Computed values

MgN5Ti4(001) slab (#71), 7.5 Å film / r2SCAN / γ_surf 3.24 J m-2
NaMgCuF6 (P312), (11-20) surface, 10.3 Å film / r2SCAN+rVV10 (remark: doubtful: the run may have ended in a false, metastable or unconverged electronic or spin state) / γ_surf 0.95 J m-2